Calculated properties

Q: What does LAK on r2SCAN geometries give for a Ga atom (bonded to 4 O at 1.83 to 1.90 Å) (the 3rd highest in coupling of 4 such) in underdense amorphous InGaZnO4 of density 5.53 g/cm³ (no defects, quench #2) (remark: such values missed their lab check; a learned potential made the glass)?
A: The ⁷¹Ga quadrupole coupling C_Q (eQV_zz/h) is 14.2 MHz.

Task: estimate the HSE06 on r2SCAN geometries result for a Ga atom (bonded to 4 O; 3.22 Å from the defect) at an O vacancy (charge 0; the missing O was bonded to 3 Ga; nearest metals Ga at 1.3 Å, Ga at 1.8 Å, Ga at 1.9 Å, Ga at 3.2 Å and Ga at 3.4 Å) in non-crystalline Ga2O3 (remark: such values missed their lab check; a learned potential made the glass; includes a lasting rearrangement of the glass).
Answer: ⁷¹Ga quadrupole coupling C_Q (eQV_zz/h) 17.4 MHz